| Compound | Symmetry | Case | Method | Result |
|---|---|---|---|---|
| rhombohedral Li₂TaNbS₆ | R3, no. 146 | - | PBE | atomic volume 19 Å³/atom |
| Ti5Cr2N7 | C2/m | C2/m order with 33% unlike pairs | revPBE | electronic density of states near the Fermi level (within about 0.4 eV) 0.442 states/eV per atom; spin polarisation near the Fermi level -0.21 %; maximum local spin moment 1.837 Bohr magnetons |